Simulation summary

amorphous InGaZnO4 with a low mass density of 5.24 g cm⁻³, O atom (bonded to 2 Ga and 2 Zn; 2.85 Å from the defect) at an O vacancy holding one H (charge -1; as H on metal; the missing O was bonded to 2 Ga and 1 Zn; nearest metals Ga at 1.8 Å, Zn at 2.0 Å, Ga at 2.8 Å, Zn at 3.1 Å and Zn at 3.6 Å); r²SCAN (remark: such values missed their lab check; a learned potential made the glass; it may ionize in a larger cell; metals trap two of the electrons, and in HSE06 such forms are almost never as stable as charge +1); quadrupole coupling C_Q of ¹⁷O 2.26 MHz; field-gradient asymmetry η 0.78